| crystal | symmetry | system | functional | ionization energy [eV] |
|---|---|---|---|---|
| carbonyl diazide | Pnma | (0 0 1)-oriented surface | r2SCAN+rVV10 | 7.46 |